First-principles data

r2SCAN meta-GGA predicts that Au2 C1 N1 V4 in #164 has an enthalpy of formation of -0.59 eV/atom. r2SCAN meta-GGA gives Ni1 Ti1 Zn1 in #63 an enthalpy of formation of -0.38 eV/atom. r2SCAN meta-GGA predicts that Rh1 Ti2 W1 in #123 has an enthalpy of formation of -0.48 eV/atom. r2SCAN meta-GGA predicts that Ba1 Ga6 Pt1 in #123 has an enthalpy of formation of -0.57 eV/atom.